Calculated properties

Crystal & System & Functional & Remark & Result \\
\hline
(101)-oriented alpha-cristobalite SiO₂ with 4.9 Q3 Si-OH surface sites per nm² & band of the antisymmetric Si-C stretch of CH3 bonded to Si (mixed with the rock of CH3 bonded to Si; skeletal bend at Si bonded to two C, N and O; one mode per cell) at the reacting site after the step O-H* + SiMe2(NMe2)2 → O-SiMe2(NMe2)* + HNMe2, 1.6 nm² supercell & r²SCAN+rVV10 & not checked against measurements; the product may have lower forms & infrared intensity (per cell, field normal to the surface) 5.6 km/mol \\
β-Si₃N₄(0001) with 6.0 NH₂/nm² and 6.0 NH/nm² & band of the wag of CH2 bonded to two C (mixed with the bend of CH bonded to two C and Ru; the higher in wavenumber of 2 such; one mode per cell) at the reacting site after the step Ru(chd)(CO)3 → Ru(chd)(CO)2* + CO (chd = 1,3-cyclohexadiene), 1.5 nm² supercell & PBEsol & not checked against measurements; the product may have lower forms & infrared intensity (per cell, field normal to the surface) 0.0 km/mol \\
Ru(0001) with no preadsorbed species & band of the symmetric C-H stretch of CH3 bonded to Al (one mode per cell) at the reacting site before the step AlMe2* → AlMe* + Me* (earlier: AlMe3 monomer dissociates at its bond to Me), 1.0 nm² supercell & rev-vdW-DF2 & not checked against measurements; one Me had left the Al atom beforehand, which the equation doesn't show; other bonds also changed, which the equation doesn't show & infrared intensity (per cell, field normal to the surface) 4.5 km/mol \\
hydroxylated monoclinic HfO2(001), with 7.6 bridging OH per nm² & band of the bend of OH bonded to two Hf (the 3rd highest in wavenumber of 4 such; 4 modes per cell) at the reacting site after the step O-H* + HfCl4 → O-HfCl3* + HCl, 1.1 nm² cell & PBEsol & not checked against measurements; the product may have lower forms; rough, from few k-points & infrared intensity (per cell, summed over both in-plane directions) 940 km/mol \\
amorphous InGaZnO4 with 6.9 OH per nm² & band of the O-H stretch of hydrogen-bonded OH bonded to Ga and In (one mode per cell) at the reacting site after the step O-H* + HfCl4 → O-HfCl3* + HCl, 1.2 nm² cell & r²SCAN+rVV10 & not checked against measurements; one small patch, and a learned potential made the glass; the product may have lower forms & infrared intensity (per cell, field normal to the surface) 16 km/mol \\
silicon (100)-(2×1) surface with one OH group and one hydrogen atom per dimer and the groups lined up on one side of the row & band of the N-C stretch of CH2 bonded to C and N (mixed with the C-C stretch of CH3 bonded to C; the lower in wavenumber of 2 such; one mode per cell) at the reacting site after the step O-H* + Hf(NEtMe)4 → O-Hf(NEtMe)3* + HNEtMe, 1.2 nm² supercell & r²SCAN+rVV10 & not checked against measurements; the product may have lower forms & infrared intensity (per cell, field normal to the surface) 1.2 km/mol \\
Si₀.₅Ge₀.₅(100), dimers OH-terminated on Si and H-terminated on Ge, alternating sides along the row & band of the bend of GeH bonded to three Si (2 modes per cell) at the reacting site after the step O-H* + HfCl4 → O-HfCl3* + HCl, 1.2 nm² supercell & r²SCAN+rVV10 & not checked against measurements; one random arrangement of the alloy; the product may have lower forms & infrared intensity (per cell, field normal to the surface) 0.9 km/mol \\
Cu(111) with no preadsorbed species & band of the wag of CH2 bonded to C and S (mixed with the rock of CH3 bonded to C; one mode per cell) at the reacting site after the step EtSH → SEt* + H* (EtSH dissociates at a bond to H), 0.9 nm² supercell & rev-vdW-DF2 & not checked against measurements; the product may have lower forms & infrared intensity (per cell, field normal to the surface) 11 km/mol \\